DFT results

Compound	Functional	Remark	Au–V pair migration energy (Ir sites) [eV]
diffusion of gold in bulk iridium	GGA-PBEsol	the same calculation in r2SCAN missed its lab check	2.77